Calculated properties

compound	space group	system	method	total magnetic moment per atom [μB/atom]
cubic B1 Pt6 Ti2	Fm3̄m	-	TPSS	0.31
anti-ThCr2Si2-type Gd₂BiO₂	-	-	PBEsol	2.79
CuSbF6	Fm-3m	-	HSEsol	0.00
MnPtCu2	I4/mmm	spins parallel	r²SCAN	1.08